First-principles data

compound; symmetry; functional; calculated smallest direct gap [eV]
monoclinic Mg₂Sn₃O₈ (magnesium tin oxide); #12; HSE06@PBE; 4.218